First-principles data

[r2SCAN] MoTa2O6 in P-31m, No. 162: V/N = 11.8 Å³/atom
[OFR2] Cu6Ni6Ag2Co in Fmm2, No. 42, under 6 GPa pressure: near-Fermi-level density of states (DOS, window half-width ≈ 0.4 eV) = 0.853 states/eV per atom, spin polarization P close to the Fermi level = -52.17 %, largest single-site spin moment (m_max) = 1.749 μ_B
[HSE12s] In2Sr6O in Fm-3m, No. 225, -1% uniaxial strain parallel to [111]: near-Fermi-level density of states (DOS, window half-width ≈ 0.2 eV) = 1.042 states/eV per atom, strain energy Es = 0.558 meV/atom, uniaxial tensile stress (negative in compression) = -0.537 GPa
[TASK] RhBaO6Br in P312, No. 149: average electron effective mass = 2.09 mₑ
[optB88-vdW+U] Bi3CuO6 in P2/m, No. 10 (remark: doubtful): average electron effective mass = 2.04 mₑ
[r2SCAN] AlLa2Si in Amm2, No. 38, -4.5% isotropic strain within the (010) plane: V/N = 26.0 Å³/atom
[HSE12] Fe2Mn2Sc4Si3Ge in Pm, No. 6, +3% equibiaxial strain in (010), other strain components zero: theoretical bandgap energy = 0.00 eV
[DD-RSH-CAM] zinc oxide (ZnO) in P3m1, No. 156, +1.2% uniaxial strain parallel to [11-20]: strong-absorption edge at α = 10 × 10⁴ cm⁻¹ = 3.419 eV, optical reflectance for 589 nm light = 9.733 %, optical constant n at 589 nm = 1.907, 589 nm extinction coefficient = 0.000, optical constant n at 193 nm = 1.847, 193 nm extinction coefficient = 0.330 [experiment: unstrained ZnO (P63mc): refractive index = 2.029 (at 589 nm)]
[MACE-MPA-0 (machine-learned potential)] Al2RuTi in F-43m, No. 216, +2.25% isotropic strain within the (111) plane: strain energy Es = 12.24 meV/atom, direction-averaged in-plane stress σip (positive for tension) = 5.720 GPa
[LDA] Co3U in R-3m, No. 166, +1.5% isotropic strain within the (0001) plane: V/N = 12.6 Å³/atom
[GLLB-SC] GaAuNa2F6 in C2/m, No. 12: average electron effective mass = 1.26 mₑ
[SevenNet-l3i5 (machine-learned potential)] HgMg5Se3Te3 in P3m1, No. 156: V/N = 31.2 Å³/atom
[WC] Pd3Sc2Y in P4/mmm, No. 123, +1.6% isotropic strain within the (001) plane: near-Fermi-level density of states (DOS, window half-width ≈ 0.2 eV) = 0.681 states/eV per atom
[HSE06+D3(BJ)] copper metasilicate (CuSiO3) in Pmma, No. 51 (remark: not the ground state): magnetic moment = 0.20 μB/atom
[r2SCAN] Ba2CN2Cl2 in C2/m, No. 12, at the lattice parameters of Eu2CN2Cl2 (remark: doubtful): average electron effective mass = 1.84 mₑ
[HSE12] TaLa4As2Te in P2/m, No. 10: theoretical bandgap energy = 0.00 eV
[DD-RSH-CAM] GaSnAgF6 in P3, No. 143, +1.5% isotropic strain within the (0001) plane: theoretical Eg^dir = 7.212 eV
[AM05] Ru2LaKO6 in P4/mmm, No. 123 (remark: doubtful): largest single-site spin moment (m_max) = 0.058 μ_B
[RPA@r2SCAN] AgPS2 in P4mm, No. 99: formation energy = -0.08 eV per atom
[r2SCAN] In2CuAu2 in C2/m, No. 12 (remark: doubtful: it relaxed to a cell whose proportions differ from the given one's by over 8%): V/N = 18.7 Å³/atom
[HSE12s] TaCoNiPt in F-43m (remark: without LO-TO splitting): highest Γ-point phonon frequency = 227 1/cm
[MACE-MPA-0 (machine-learned potential)] Ge2HgS2Te in P-3m1, No. 164: wavenumber of the lowest-lying optical phonon at the Brillouin zone centre (negative if imaginary) = -49.49 1/cm
[PBEsol] NbHfSeTe3 in Pm, No. 6: near-Fermi-level density of states (DOS, window half-width ≈ 0.2 eV) = 0.522 states/eV per atom
[PBEsol] RhIrCr6 in Pm-3, No. 200, -1% isotropic strain within the (001) plane: near-Fermi-level density of states (DOS, window half-width ≈ 0.2 eV) = 1.499 states/eV per atom, strain energy Es = 4.076 meV/atom, direction-averaged in-plane stress σip (positive for tension) = -5.482 GPa